- substitutional Ga at the Ru site 1.3 Å below the Al-terminated RuAl(100) surface: rev-vdW-DF2 Ga z-coordinate relative to the top atoms of the clean slab (positive towards vacuum) -1.55 Å, distance of Ga from the ideal lattice position 0.29 Å, shortest Ga–Al distance 2.62 Å, shortest Ga–Ru distance 2.65 Å, Bader net atomic charge Q(Ga) -0.50 e, maximum host-atom displacement Δr_max 0.18 Å
- Ga in place of one Si atom in the top plane of the Ni/Si-terminated NiSi(111) surface, axes b < a < c: rev-vdW-DF2 Ga z-coordinate relative to the top atoms of the clean slab (positive towards vacuum) 0.07 Å, distance of Ga from the ideal lattice position 0.10 Å, shortest Ga–Ni distance 2.38 Å, shortest Ga–Si distance 2.60 Å, Bader net atomic charge Q(Ga) 0.33 e, maximum host-atom displacement Δr_max 0.07 Å
- Ga in place of one Mo atom 0.1 Å below the Mo/Si-terminated tetragonal MoSi2(110) surface: rev-vdW-DF2 Ga z-coordinate relative to the top atoms of the clean slab (positive towards vacuum) 0.07 Å, distance of Ga from the ideal lattice position 0.17 Å, shortest Ga–Si distance 2.70 Å, shortest Ga–Mo distance 3.25 Å, Bader net atomic charge Q(Ga) 0.13 e, maximum host-atom displacement Δr_max 0.11 Å
- substitutional Ga at the Si site 1.4 Å below the Si-terminated (011) surface of MnP-type RhSi, axis convention b < a < c: rev-vdW-DF2 Ga z-coordinate relative to the top atoms of the clean slab (positive towards vacuum) -1.40 Å, distance of Ga from the ideal lattice position 0.05 Å, shortest Ga–Rh distance 2.45 Å, shortest Ga–Si distance 2.56 Å, Bader net atomic charge Q(Ga) 0.47 e, maximum host-atom displacement Δr_max 0.12 Å
- substitutional Ga on one Si site 3.1 Å below the Si-terminated PtSi(011) surface, axis convention b < a < c: rev-vdW-DF2 Ga z-coordinate relative to the top atoms of the clean slab (positive towards vacuum) -3.03 Å, distance of Ga from the ideal lattice position 0.04 Å, shortest Ga–Pt distance 2.47 Å, shortest Ga–Si distance 2.90 Å, Bader net atomic charge Q(Ga) 0.76 e, maximum host-atom displacement Δr_max 0.13 Å